Computed values

triclinic AgSb2F12 (No. 2) | rVV10 | formation energy: -2.1 eV per atom
trigonal ScInAlN3 (No. 156) | r2SCAN (remark: doubtful) | hole mass (harmonic mean over directions): 0.694 m_e
tetragonal V2Co (No. 140), at the lattice parameters of Ta2Co | MS-B86bl | density of states within about 0.2 eV of the Fermi level: 1.490 states/eV per atom
tetragonal BaCuGa3 (No. 107) | r²SCAN+SOC | calculated band gap: 0.0 eV